Calculated properties

We ran SevenNet-0 (machine-learned potential) on a neutral missing Sb atom (next to 3 B) in InB4Sb5 [Cm] (30-atom supercell, elemental reference states) and found that its defect formation energy is 0.71 eV.
When a (110)-oriented film of MnFe2Ge (manganese iron germanide) (around 8 angstroms thick, outermost iron swapped out for cobalt) is calculated with PBEsol+DMFT, the maximum long-time d-shell magnetic moment in the paramagnetic phase is 3.367 Bohr magnetons and the largest instantaneous d-electron local moment is 3.548 Bohr magnetons.
We ran PBEsol on FeNi5W2 [I4/mmm] and found that its atomic volume is 11.5 A^3/atom.
When HfNb4N5 [I4/m] is calculated with PBEsol, the atomic volume is 10.8 A^3/atom.
When a (10-10)-oriented surface of Eu-Hg-Pb compound EuHgPb [P63mc] (slab thickness = 17.2 Å) is calculated with PET-OMat-S (machine-learned potential), the surface energy σ is 0.63 J m-2.
We ran r2SCAN on a (110)-oriented surface of Rh-Cu-Al compound RhCu4Al5 [P4/m] (slab thickness = 9.3 Å) and found that its surface energy σ is 1.66 J m-2.
When a (110)-oriented surface of W-Ru-Ga compound WRu2Ga [P4/mmm] (slab thickness = 6.3 Å) is calculated with r2SCAN+SOC, the surface energy σ is 2.38 J m-2.
We ran PBEsol+DMFT on a substitutional Sc impurity at the Au site in Ti-Au compound TiAu2 [I4/mmm] (substituted fraction x = 1/18) and found that its maximum long-time d-shell magnetic moment in the paramagnetic phase is 0.637 Bohr magnetons and its largest instantaneous d-electron local moment is 1.724 Bohr magnetons.